Computed values

Calculations on the C-C pair (C_O–C_O) in alpha-alumina (charge -2) with r2SCAN yield a Bader charge on a single Al atom at 1.6 Å from the defect centre of 2.43 e, a Bader charge on a single Al atom at 2.2 Å from the defect centre of 2.47 e, an average partial charge from Bader analysis of 2 aluminum atoms 2.3 Å away from the defect center of 2.46 e, a Bader charge on a single Al atom at 2.4 Å from the defect centre of 2.45 e, a Bader charge on a single O atom at 2.5 Å from the defect centre of -1.67 e and an average partial charge from Bader analysis of 3 oxygen atoms 2.6 Å away from the defect center of -1.69 e.